With DFT (PBEsol), we obtain for M'-type yttrium orthotantalate an energy relative to the P-4m2 structure of -195.9 meV/atom.